Calculated properties

At the PBEsol level, ordered Hf2.5Ti1.5Ru (space group P1) shows a mean density of states in a window of roughly ±0.4 eV centred on EF of 1.100 states/eV per atom and a ΔH_mix relative to Ti4Ru (I4/m) and Hf4Ru (I4/m) of 31.37 meV per atom. At the r²SCAN+D3(BJ) level, a P substitutional on Te (P_{Te}) (site 3 of 3) in ZrTe3 (space group P2_1/m) (1 out of 24) shows a mean density of states in a window of roughly ±0.4 eV centred on EF of 0.286 states/eV per atom. According to r²SCAN+rVV10, an Ag substitutional on Cu (Ag_{Cu}) in auricupride (AuCu3) (1 out of 24) has a mean density of states in a window of roughly ±0.4 eV centred on EF of 0.282 states/eV per atom. At the r²SCAN+SOC level, Hf2Cr3Si (space group P6_3/mmc) shows a mean density of states in a window of roughly ±0.4 eV centred on EF of 0.862 states/eV per atom. At the PBEsol level, Pd substituting for Pt (6-fold site) in PuPt5 (space group F-43m) (1 in 20) (remark: not the ground state) shows a mean density of states in a window of roughly ±0.4 eV centred on EF of 1.734 states/eV per atom, an electron spin polarization in an energy window around EF of 62.04 %, a net spin magnetization integrated over the cell of 15.2 μ_B and a max. atomic spin moment ms of 4.557 μ_B. At the r2SCAN level, a neutral Sc-on-Pd antisite (4-fold site) in Sc2HfPd3Ge3 (space group Amm2) (36-atom cell) shows a mean density of states in a window of roughly ±0.4 eV centred on EF of 0.482 states/eV per atom. According to SOGGA, Y substituting for La in Mg2LaAg (space group F-43m) (1 in 8) has a mean density of states in a window of roughly ±0.4 eV centred on EF of 0.583 states/eV per atom. At the r2SCAN level, orthorhombic RuB2 shows a mean density of states in a window of roughly ±0.4 eV centred on EF of 0.231 states/eV per atom. According to PBEsol, Al substituting for Mg in Ca4MgAu (space group F-43m) (1 in 4) has a mean density of states in a window of roughly ±0.4 eV centred on EF of 0.899 states/eV per atom. At the PBEsol level, gamma′-Fe3NiN shows a mean density of states in a window of roughly ±0.4 eV centred on EF of 1.127 states/eV per atom, an electron spin polarization in an energy window around EF of -40.41 % and a max. atomic spin moment ms of 2.045 μ_B. At the HSE06 level, a neutral vacancy on the Rh sublattice (V_{Rh}) (site 1 of 3) in Sr2Rh4GeSb3 (space group P-4m2) (30 atoms per supercell) shows a mean density of states in a window of roughly ±0.4 eV centred on EF of 0.459 states/eV per atom. At the r2SCAN level, UPdAu4 (space group F-43m) shows a mean density of states in a window of roughly ±0.4 eV centred on EF of 1.656 states/eV per atom. At the OFR2 level, Nb2V3Ru (space group Cmmm) shows a mean density of states in a window of roughly ±0.4 eV centred on EF of 0.989 states/eV per atom. According to PBEsol, Zn substituting for Pt in Pt2Si (space group I4/mmm) (1 in 16) has a mean density of states in a window of roughly ±0.4 eV centred on EF of 0.317 states/eV per atom. According to r²SCAN+D3(BJ)-ATM, La2Rh4Ge3Si (space group P-4m2) has a mean density of states in a window of roughly ±0.4 eV centred on EF of 0.567 states/eV per atom. At the HSE06 level, a N substitutional on O (N_{O}) (next to 2 Ti and 1 W) in WTiO4 (space group I-4m2) (dopant: N, 5%) (remark: doubtful: the cells may differ in a second way, such as a distortion that only some of them made, so their differences needn't come from the stated change) shows a mean density of states in a window of roughly ±0.4 eV centred on EF of 0.153 states/eV per atom. According to LDA, a neutral Ga-on-Cu antisite (Ga_{Cu}) (site 1 of 4) in Cu4GaTe5 (space group Cm) (30 atoms per supercell) has a mean density of states in a window of roughly ±0.4 eV centred on EF of 0.471 states/eV per atom. At the optB88-vdW level, La2Ni3CuAs4 (space group P-4m2) shows a mean density of states in a window of roughly ±0.4 eV centred on EF of 0.377 states/eV per atom. At the HSE06 level, P substituting for Ge (site 1 of 11) in SnGe11 (space group Pm) (1 in 44) (remark: doubtful) shows a mean density of states in a window of roughly ±0.4 eV centred on EF of 0.101 states/eV per atom. According to PBEsol, As substituting for Co in Co2B (space group I4/mcm) (1 in 16) has a mean density of states in a window of roughly ±0.4 eV centred on EF of 0.963 states/eV per atom, an electron spin polarization in an energy window around EF of -39.06 %, a net spin magnetization integrated over the cell of 10.91 μ_B and a max. atomic spin moment ms of 1.168 μ_B. At the HSE06 level, Sn8Si7C (space group P1) shows a mean density of states in a window of roughly ±0.4 eV centred on EF of 0.089 states/eV per atom. According to HSEsol, a neutral vacancy on the In sublattice (V_{In}) in ZrCoZnIn (space group F-43m) (32 atoms per supercell) has a mean density of states in a window of roughly ±0.4 eV centred on EF of 0.609 states/eV per atom. According to PBEsol, a neutral vacancy on the S sublattice (V_{S}) (4-fold site) in SrCo6S8 (space group R-3) (30 atoms per supercell) (remark: doubtful: the average over energy may be far from the value at the Fermi level itself, and can even change the other way) has a mean density of states in a window of roughly ±0.4 eV centred on EF of 0.721 states/eV per atom. According to r2SCAN, a Cu substitutional on Zn (Cu_{Zn}) in ZnV2O4 (space group I4_1/amd) (1 out of 4) (remark: not the ground state) has a mean density of states in a window of roughly ±0.4 eV centred on EF of 0.503 states/eV per atom, an electron spin polarization in an energy window around EF of 99.59 %, a net spin magnetization integrated over the cell of 15 μ_B and a max. atomic spin moment ms of 1.563 μ_B.